Calculated properties

Task: estimate the r2SCAN+rVV10 result for an N atom (in a molecule with no bond to the surface; bonded to 2 C and Si) of intact adsorbed SiMe3(NEt2) on Ru(0001) with 1 ML of H in fcc sites (coverage 0.99 per nm²) (remark: at best metastable, as a reacted form is lower).
Answer: shortest N–C bond 1.44 Å, largest bond length d(N–C) 1.46 Å, d(N–Si) 1.74 Å and height above the topmost non-hydrogen atom of the adsorbate-free surface 4.6 Å